When orthorhombic Zn<sub>3</sub>Rb<sub>2</sub>S<sub>4</sub> [Ibam, No. 72] is calculated with DFT (r2SCAN), the high-frequency dielectric constant ε<sub>∞</sub> (r2SCAN) is 4.20.

When orthorhombic CeCsSiSe<sub>4</sub> [P2<sub>1</sub>2<sub>1</sub>2<sub>1</sub>, No. 19] is calculated with DFT (r2SCAN), the modulus of rigidity (G) is 11 GPa and the Young's modulus is 27 GPa.

When cubic Ni<sub>6</sub>MgPr<sub>12</sub> [Im-3, No. 204] is calculated with anisotropic Eliashberg theory in r2SCAN, the anisotropic Eliashberg T<sub>c</sub> (r2SCAN, with any spin-orbit correction) is 1.5 K.

When zinc-blende BeS [F-43m] is calculated with TASK, the calculated energy band gap is 4.3 eV. As measured, it has a band gap of 5.5 eV.

When a (010) slab of orthorhombic NbTe<sub>3</sub> [Cmcm, No. 63] is calculated with r2SCAN+rVV10, the work function is 5.0 eV.

When Tm2Ta3Ge4 [P21/c] is calculated with DFT (r2SCAN), the ΔE<sub>f</sub> is -0.7 eV/atom.

When ZnBeTe2 [P-4m2] is calculated with r2SCAN+rVV10, the B<sub>0</sub> is 57 GPa.

When tetragonal Au<sub>2</sub>CdO<sub>4</sub> [I4<sub>1</sub>/a, No. 88] is calculated with r2SCAN+U, the B<sub>0</sub> is 123 GPa.

We ran r2SCAN, quasi-harmonic to first order on orthorhombic ZnPdSc [Pnma, No. 62] and found that its r2SCAN-calculated average linear thermal expansivity at T = 300 K is 13.4 ppm/°C, its r²SCAN mean coefficient of linear thermal expansion (CLTE) between 300 and 1000 K is 14.0 ppm/°C, its average Grüneisen parameter at 300 K (r2SCAN) is 1.76 and its constant-volume thermal pressure coefficient at 300 K from the r2SCAN functional is 4.11 MPa/K.

When CuPt-ordered GaAs<sub>0.5</sub>P<sub>0.5</sub> is calculated with strained cells' stresses (r2SCAN), the longitudinal elastic modulus (AMSET input) is 150 GPa.

We ran Boltzmann equation in PBEsol on wurtzite-stannite Cu2CdGeS4 [Pmn21] (temperature: 300) and found that its average phonon thermal conductivity at 300 K from Boltzmann transport with the PBEsol functional is 5.25 W/(m·K), its phonon thermal conductivity κ<sub>ph</sub> in the direction where it is lowest, from the Boltzmann equation with the PBEsol functional at 300 K is 4.55 W/(m·K), its ratio of highest to lowest directional lattice thermal conductivity at 300 K from the Boltzmann transport equation with PBEsol is 1.28, its phonon ⟨Γ/ω⟩ at 300 K (PBEsol, BTE) is 1.91 % and its fraction of lattice thermal conductivity due to wave-like tunneling at 300 K from the Boltzmann transport equation with PBEsol is 2.07 %.

When cubic OsO<sub>3</sub> (osmium trioxide) [Fd-3m, No. 227] is calculated with DFT (r2SCAN), the V/N is 16 A^3/atom.